Simulation summary

Compound; System; Theory; Remark; Result
SiCl4 adsorbate on Mo(110); -; optB88-vdW//rev-vdW-DF2; the same calculation in rev-vdW-DF2 missed its lab check; "adsorbate binding energy (negative = attractive) -0.71 eV; ΔEf (vs. HCl(g), SiH4(g), H2(g)) -3.96 eV"
pyridine adsorbed on hydroxylated hexagonal La2O3(0001), with 10.0 OH per nm²; not dissociated, surface concentration 0.83E14 cm-2; rev-vdW-DF2//r²SCAN+rVV10; "not checked against measurements; one of several forms of this termination; the surface is metastable, as it has a lower form"; electronic adsorption energy ΔE_ads, exothermic negative -0.62 eV